First-principles data

## CNH2 adsorbed on the Ru(10-15) surface
optB88-vdW//rev-vdW-DF2 results
remark: the same calculation in rev-vdW-DF2 missed its lab check
formation energy taking CH4(g), NH3(g) and H2(g) as reference states: 0.47 eV

## amorphous InGaZnO_x (In/Ga/Zn molar ratio 3/1/2), O atom (bonded to 4 In; 3.24 Å from the defect) at an O vacancy (charge +2; the missing O was bonded to 2 In, 1 Ga and 1 Zn; nearest metals In at 2.1 Å, In at 2.3 Å, Ga at 2.4 Å, Zn at 2.9 Å and Ga at 3.3 Å)
DFT (r2SCAN) results
remark: not checked against measurements; a learned potential made the glass; includes a lasting rearrangement of the glass; without the cell's charged background, about 0.2 eV higher per unit of positive charge; with the core hole its sign may differ
initial-state contribution to the O 1s binding energy shift from the average over O atoms in the defect-free film: -0.03 eV
initial-state O 1s core-level shift (CLS) from the same atom's binding energy in the pristine structure: -0.13 eV

## amorphous phase of InGaZnO4 (270 K/ps quench), random O atom, non-defective
r2SCAN with a full core hole results
remark: such values missed their lab check; a learned potential made the glass
O K-edge XANES centroid energy (max. of 32 sites, range 528–548 eV, broadening 1 eV, calibrated to the expt. ZnO peak): 538.82 eV
1σ spread of the O K-edge absorption centroid over 32 sites: 0.22 eV
spectral centroid Ec of the O K-edge absorption over 528–548 eV at 1 eV broadening, calibrated using the measured ZnO peak and averaged over the 5 sites with 2 In + 1 Ga coordination: 538.39 eV
spectral centroid Ec of the O K-edge absorption over 528–548 eV at 1 eV broadening, calibrated using the measured ZnO peak and averaged over the 3 sites with 1 In + 2 Ga coordination: 538.46 eV
site-averaged O K-edge XANES centroid for O coordinated by 1 In + 1 Ga + 1 Zn (5 sites, range 528–548 eV, broadening 1 eV, aligned to the experimental ZnO peak): 538.53 eV
site-averaged O K-edge XANES centroid for O coordinated by 1 In + 1 Ga + 2 Zn (3 sites, range 528–548 eV, broadening 1 eV, aligned to the experimental ZnO peak): 538.65 eV

## 4H-SiC (P63mc), B on Si's site next to interstitial H, 4H polytype, charge 0, C3v symmetry, local vibrational mode: the 2nd highest of 3, in a phonon gap
DFT (r2SCAN) results
remark: its lab check passed, but had no case like this
vibrational frequency in the harmonic approximation: 672 cm^-1
harmonic frequency calculated in the 96-atom host supercell with one k-point: 676 cm^-1
harmonic LVM frequency ω after D-for-H substitution at the defect: 660 cm^-1
ω_harm (defect B: ¹¹B → ¹⁰B): 676 cm^-1
wavenumber ν̃ in the harmonic approximation (C-13 rather than C-12 at a site 1.09 Å away from the defect's H): 660 cm^-1

## α-cristobalite SiO2(101) with 4.9 single silanols per nm², etch step (*NH)(*O)2SiF + HF(g) + H2O(g) → (*O)2SiF2···*NH2 + H2O(g) (HF adding across the Si-N back bond, with H2O as the proton's relay; NH in place of one of the site's O neighbours), 1.63 nm² cell
HSE06-D3(BJ)//r2SCAN+rVV10 results
remark: r2SCAN+rVV10 missed its lab check on barriers
E(TS) − E(adsorbed state): 1.02 eV
saddle-point energy relative to the separated reactants: -0.12 eV
reverse activation barrier relative to the adsorbed products: 0.78 eV

## CH3 adsorbed on Al/Ni-terminated NiAl(110) precovered with 6.4 CH per nm², 0.94 nm² cell
rev-vdW-DF2 results
remark: the layer rearranges into a lower form than its reference
shortest C-Ni distance (adsorbate C, surface Ni): 2.24 Å
shortest C-Al distance (adsorbate C, surface Al): 2.24 Å
length of the longest C-H bond within the adsorbed species: 1.11 Å

## MoO2Cl2 on pristine rutile-type SnO2(110), coverage 0.78 per nm², reacted: split into MoO2Cl (on O and Sn) and Cl (on Sn), 1 Mo-Cl bond opened
ωB97M-V//r2SCAN+rVV10 results
remark: not checked against measurements; depends on the slab's thickness; other products may be lower
energy of reactive adsorption from the gas phase, negative for exothermic adsorption: -3.53 eV

## Pt (Fm-3m, #225), unsupported 0.45-nm-thick nanosheet with (111) faces, made, 2 ML thick
RPBE on rescaled PBEsol geometries results
remark: not checked against measurements
formation energy per atom relative to the parent bulk crystal at 0 K: 0.571 eV/atom
excess energy normalized by the nominal surface area at 0 K: 1.33 J/m²

## amorphous In-Ga-Zn oxide (In:Ga:Zn = 2:1:1), O atom (bonded to 2 In and 1 Zn; 3.17 Å from the defect) at an O vacancy holding one H (charge +1; as H on metal; the missing O was bonded to 4 In; nearest metals In at 2.0 Å, In at 2.3 Å, In at 2.5 Å, In at 2.7 Å and In at 3.6 Å)
LAK on r2SCAN geometries results
remark: such values missed their lab check; a learned potential made the glass
¹⁷O quadrupolar coupling constant C_Q: 4.65 MHz

## amorphous HfO2 with a surface OH density of 6.7 nm⁻², surface Hf atom (bonded to 6 O, and to Cl of the adsorbate; 3.2 Å below the adsorbate-free surface's top heavy atom) beside intact adsorbed TiCl4, 0.84 nm⁻² coverage
r2SCAN ΔSCF on r2SCAN+rVV10 geometries results
remark: its lab check passed, but had no case like this; one small patch, and a learned potential made the glass; a bond of the surface opens; less sure for a transition metal in a compound
Hf 4f7/2 BE shift from the substrate signal: 0.75 eV
initial-state contribution to the Hf 4f7/2 core-level shift relative to the substrate peak: 0.71 eV
ΔBE_final(Hf 4f7/2) vs. substrate peak: 0.04 eV

## gas-phase dissociative electron attachment e⁻ + Sn(iPr)(NMe2) → Sn(NMe2) + iPr⁻
PBE0-D3(BJ)//ωB97X-D3(BJ) results
remark: not checked against measurements
minimum energy thermochemically required for the reaction at 0 K: 2.36 eV

## Si(100)-(2×1):H with one H on each dimer atom, etch step (*Si)2(*SiH)SiCl + HCl(g) → (*Si)2SiCl2 + *SiH2 (HCl breaking the Si-Si dimer bond), A = 1.18 nm² per surface cell
r2SCAN+rVV10 results
ZPE(product) − ZPE(separated reactants): 0.08 eV